Computed values

r2SCAN+rVV10, against HSE06's band edges predicts that Tl on Cd's site in Mg3CdSe4 in P-43m has a defect's donor level, below the conduction-band bottom of 1.10 eV, a defect's acceptor level, above the valence-band top of 2.44 eV and a defect's deepest level, from the nearer band edge of 1.10 eV.
r2SCAN, against HSE06's band edges predicts that Cr substituting for Hf in orthorhombic hafnium carbodiimide in Pbcn has a defect's donor level, below the conduction-band bottom of 3.79 eV, a defect's acceptor level, above the valence-band top of 0.92 eV, a defect's deepest level, from the nearer band edge of 0.92 eV, a peak of the defect's emission of 2.41 eV and a defect's classical barrier to capture of 2.79 eV.